Simulation summary

* orthorhombic In3As2Sb (Pmm2, No. 25), Se-on-As substitution (site 2 of 3), 12.5% Se substitution: HSE06 calculated energy gap between occupied and unoccupied states 0.000 eV
* monoclinic TaTe3 (P21/m, No. 11), two-dimensional (2D) nanosheet, 1L: r²SCAN+D3(BJ) ΔEf -0.25 eV per atom
* CaV3Sb4 (Fmmm), W substituting for V (site 1 of 2), 1 in 12: BLYP mean density of states in a window of roughly ±0.4 eV centred on EF 0.847 states/eV per atom
* LaTa2Ir2 (I4/mmm), neutral Ir-on-Ta antisite, 25-atom cell, from the pure elements: PET-MAD-S 1.6 (machine-learned potential) ΔEf -0.51 eV
* rhombohedral Mg2Ni3B (R-3m, No. 166), neutral Ni-on-Mg antisite defect, 24-atom simulation cell: r2SCAN average nearest-neighbor outward relaxation at the defect site -0.052 angstrom, maximum host-atom displacement 0.105 angstrom
* (100)-oriented tetragonal RbSrSb surface (P4/nmm, No. 129), 8.4 Å thick film: TASK E_vac − E_CBM 0.75 eV
* (010)-oriented monoclinic CsSnFBr2 surface (P21/m, No. 11), 8.7 Å thick film: HSE06 (remark: doubtful: the cells may differ in a second way, such as a distortion that only some of them made, so their differences needn't come from the stated change) calculated smallest valence-to-conduction band gap at the same k-point 4.045 eV
* (001)-oriented orthorhombic ScPtAl surface (Pnma, No. 62), 7.5 Å thick film: PBEsol γ_surf 1.75 J m⁻²
* MgY2Al (P4/mmm), neutral Al vacancy, 32-atom cell: HSE06 mean density of states in a window of roughly ±0.4 eV centred on EF 0.636 states/eV per atom
* Fe2Co4CGe2 (I4/mmm): PBEsol+DMFT maximum PM-phase persistent d-shell moment 0.606 μ_B, maximum short-time (τ = 0) d-shell moment 1.835 μ_B, quasiparticle mass renormalization 1.665
* (10-10)-oriented Ni3Sn-type Ti3In surface, 10.1 Å thick film: LDA (remark: doubtful: it includes the strain energy of another functional's geometry) γ_surf 1.97 J m⁻²
* orthorhombic Y2Pt4NiGa3 (C222, No. 21), Al-on-Ga substitution (8-fold site), on 1 of 9 sublattice sites: r²SCAN+SOC (remark: doubtful: it includes the strain energy of another functional's geometry) substitutional energy -0.41 eV